First-principles data

hybrid DFT (HSE06) run on Ag2GeMoN4 (I-4, no. 82), on the lattice of Na2GeMoN4 (remark: without LO-TO splitting) finished: highest-frequency Γ mode without LO–TO splitting = 970 cm^-1
PET-OMAD-S (machine-learned potential) run on PtAu (Pmma, no. 51) (remark: without LO-TO splitting) finished: highest-frequency Γ mode without LO–TO splitting = 176 cm^-1